Calculated properties

The neutral ruthenium vacancy (VRu) (site 1 of 3) in tetragonal Al₆CoRu₅ (space group P4/mmm) (24-site supercell, all Δμ = 0 relative to the elemental phases) was studied in DFT (LDA) (remark: doubtful: it includes the strain energy of another functional's geometry), where its energy of formation equals 1.4 eV. Within HISS+SOC, a (001) thin film of GeNbSc (roughly 7 angstroms thick, using the ordered phase's crystallographic axes) is found to have a work function Φ of 2.3 eV. Within DFT-HSE06, the neutral iodine vacancy (VI) (site 1 of 3) in orthorhombic I₅In₄Tl (space group Immm) (calculated in a cell of 30 atoms) is found to have a computed widest DOS gap near the Fermi level EF of 1.370 eV, a computed energy separation between the highest filled and lowest empty states of 0.295 eV, a total spin moment per cell of 1 Bohr magnetons and a largest on-site spin moment of 0.073 Bohr magnetons. triclinic AgBaF₅ (space group P1̄) was studied in DFT-HSE06, where its formation energy per atom equals -2.3 eV atom⁻¹. Within DFT-HSE06, a (001)-oriented surface of monoclinic Bi₂CaIn₃ (space group C2/c) (13.2 Å thick film) is found to have a work function Φ of 4.0 eV. Within DFT-HSE06, Ti4RhAg (space group P4/mmm) is found to have a computed energy gap of 0.0 eV. The neutral vanadium vacancy (Vac_V) in rhombohedral C₅Ta₃TiV (space group R3m) (calculated in a cell of 40 atoms) was studied in DFT-r2SCAN, where its DOS within ~0.4 eV of EF equals 0.307 states/eV per atom. Within DFT-r2SCAN, lead incorporated on the aluminum sublattice (PbAl) in tetragonal Al₂AsGaP₂ (space group I4̄m2) (with 25% lead) is found to have a lattice constant a of 3.994 angstrom, a cell parameter along the c axis of 17.07 angstrom, an average distance from the dopant site to its 4 nearest neighbors of 2.720 angstrom and a relative change in mean atomic volume of 6.915 %. tetragonal NiRuSn₂Ta₂ (space group I4̄2d) was studied in HSE12s, where its hole effective mass (harmonic mean over directions) equals 0.581 m_e, its VRH shear modulus G equals 86.08 GPa, its Young's modulus (Voigt–Reuss–Hill average) equals 222.8 GPa, its elastic constant C11 equals 296.8 GPa, its elastic constant C12 equals 123.0 GPa and its elastic constant C13 equals 122.5 GPa. Within DFT-r2SCAN, hexagonal AuPSr (space group P6̄m2) is found to have a lattice constant a of 4.334 angstrom and a cell parameter along the c axis of 12.81 angstrom. Within PET-MAD-S 1.6+D3(BJ) (machine-learned potential), Pt3PdS8 (space group R-3m) is found to have a min. optical phonon freq. at Γ (imag. as negative) of 114.2 cm-1. A (101̄0)-oriented surface of rhombohedral Ca₄SnZn₃ (space group R3̄m) (7.5 Å thick film) was studied in HISS, where its computed energy gap equals 0.0 eV.